Calculated properties

Crystal	Symmetry	Case	Theory	Remark	Result
epitaxial V film lattice-matched in plane to the bare TiC(100) substrate	-	-	r²SCAN+rVV10	-	film strain from lattice mismatch, own BCC (100) reference (+ = tensile, − = compressive) 2.7 %
the aqueous oxidation of the Ge-Ge bond of Ge(SiH3)2(OH)-GeH3 (a cluster model of SiGe) by peracetic acid	-	3 further explicit waters, etchant at 1 mol/L, one-step oxidation	r²SCAN-D4/SMD//B3LYP-D4	this method missed its lab check; the change with temperature is unreliable; B3LYP-D4 and ωB97M-V disagree, so the saddle may be misplaced; ωB97M-V's barriers for Ge and SiGe are far above those from measured etch rates	log10 of the reaction rate per bond in 1/s from the Eyring equation at 80 °C with 1 M etchant 0.3
CoSi₂ (cobalt silicide)	-	(375)-oriented surface, fluorite-type, no reconstruction, stepped surface with (111) terraces ending in a full Si-Co-Si layer, edge termination ranked third in stability by PBEsol at the midpoint of the chemical potential range, minimum coordination number 4 (on Co), Si-deficient by 1 atom per period with respect to the crystal and its terraces	r²SCAN+rVV10 on rescaled PBEsol geometries	not checked against measurements	work function 4.78 eV
vanadium–copper neutral-atom pair in isolation	-	lowest-lying state found, central collision (b = 0), energy in the centre-of-mass frame	scalar-relativistic MP2	not checked against measurements; less sure, as one determinant describes the pair poorly	classical turning point at 30 eV 1.175 angstrom
vapor-phase elimination of atomic F from CF₃OCH₃ to give CH₃OCF₂	-	parent molecule: methyl trifluoromethyl ether	r²SCAN-D4//ωB97X-D3(BJ)	not checked against measurements	bond dissociation energy (BDE) at 0 K 5.31 eV
gaseous [Ge(NEtMe)2]2	-	-	PBE0-D3(BJ)	-	shortest Ge–N bond distance between the central atom and a ligand 1.861 angstrom; longest Ge-N bond length, centre to ligand 2.103 angstrom; IAO charge on the central Ge 0.49 e; Bader charge of the central Ge atom 1.11 e; r(M···M) between the two central atoms 3.130 angstrom
amorphous SiO₂ with 4.1 OH/nm²	-	reaction O-H* + MoO2Cl2 → O-MoO2Cl* + HCl at a full inhibitor layer of 1,3-dimethylimidazol-2-ylidene (bound by IMe + H* → C5H9N2*; 0.7 per nm²), 1.45 nm² supercell	r²SCAN+rVV10	not checked against measurements; includes a rearrangement of the surface; one patch of a glass that a learned potential made; the slab has a lower form	energy of the separated products relative to the separated reactants -0.06 eV
aqueous cleavage of the Al-O bond of [Al(OH)3-OSi(OH)3]⁻ (a cluster model of a silicate of Al) by acid hydrolysis with H3O⁺	-	with 3 extra water molecules treated explicitly, 1 mol L⁻¹ etchant, via hydrolysis	PBE0-D3(BJ)/SMD//B3LYP-D4	this method missed its lab check; the metal has fewer neighbors than in many solids, so may react far more easily than its film; the metal may hold too few waters; ωB97M-V's barriers on metals are below measured ones; forms with a further bridge, which can be much lower, were left out	Gibbs free energy barrier at 25 °C (largest rise from the reactants or any preceding minimum) 47.0 kJ mol⁻¹; log10 of the reaction rate per bond in 1/s from the Eyring equation at 25 °C with 1 M etchant 4.6
MnP-type IrSi	Pnma	-	DFT-PBEsol	not checked against measurements; the lattice has imaginary phonons at 295 K in one or more functionals	ballistic conductance per unit area across the (001) plane 0.319 ×10¹⁵ S/m²; ballistic conductance per unit area across the (100) plane 0.190 ×10¹⁵ S/m²; ballistic conductance per unit area across the (010) plane 0.687 ×10¹⁵ S/m²; ballistic conductance per unit area across the (110) plane 0.600 ×10¹⁵ S/m²; ballistic conductance per unit area across the (101) plane 0.245 ×10¹⁵ S/m²; ballistic conductance per unit area across the (011) plane 0.638 ×10¹⁵ S/m²
gas-phase reaction [GaEtCl2]2 → 2 GaEtCl2	-	-	CCSD(T)//PBE0-D3(BJ)	-	heat of dissociation at 298 K 106.9 kJ mol⁻¹
the reaction CCHCHCC* → CHCC* + CHC* on Al/Co-terminated CoAl(110)	-	-	optB88-vdW//rev-vdW-DF2	not checked against measurements	reaction energy for separately adsorbed reactants and products 1.03 eV
clean (110) surface of RuAl	-	F atom (in F3Si; bonded to Si, and to Ru of the surface) of reacted SiF4 (split into F3Si (on Ru) and F (on Al and Ru)), at a coverage of 1.00/nm²	r²SCAN on r²SCAN+rVV10 geometries	other products may be lower	Q_Bader of F (ground state) -0.84 e; Bader atomic charge q(F) in the core-hole final state, hole charge counted -0.08 e; core-hole-induced increase in the adsorbate's Bader electron count (overestimates CT) 0.60
Ce-doped tetragonal HfO₂ (P42/nmc) with 6.25% of the cation sites substituted	-	on a (001) polar-phase template at -1% epitaxial strain, in its own energetically favored orientation, one Hf₃₀Ce₂O₆₄ quasirandom configuration	DFT (LDA)	not checked against measurements	computed energy band gap (counting any defect levels) 2.47 eV
α-Al₂O₃	R3̄c	Zn_{Al} defect, defect charge -1, conc. 1E20 cm-3, w/o free-carrier scattering, directional avg.	PBEsol (partly with r²SCAN force constants) + T-matrix and Boltzmann transport	the same calculation in r2SCAN missed its lab check on dopants that give free carriers; the defect's scattering is probably a little low	phonon thermal conductivity at 300 K with defect-induced force-constant changes but no mass difference 33.4 W m-1 K-1
porous organosilicate glass (SiCOH) with two methyl groups to three Si (modelled as Si27C18O45H54)	-	reaction Si-O + HF → Si-F + H-O of one molecule with one Si-O bond, at one 1.62 Å bond picked as typical, with the attacked Si bonded to 3 O and 1 C, and the leaving O to 2 Si at an angle of 141° to the bond, in the product	r²SCAN+rVV10	the glass is a bond-switching model	Si–O distance for the scissile bond (attacked to departing atom) 3.32 angstrom; d(Si–F) between the attacked atom and the F from the molecule 1.59 angstrom; distance between the F of the molecule and the transferred H 2.57 angstrom; internuclear distance r from the migrating H to the leaving-group O 0.97 angstrom
aqueous cleavage of the Si-O bond of Si(OH)2-O in the ring Si(OH)2O(SiH2O)4 (a cluster model of SiO2) by acid hydrolysis with H3O⁺	-	with 3 extra explicit water molecules and 1 M etchant, via an associative route	ωB97M-V/SMD//B3LYP-D4	this method missed its lab check; probably too high, as the hydronium must stay beside the bond	ΔG of the product complex vs. separated reactants (25 °C) 52.2 kJ mol⁻¹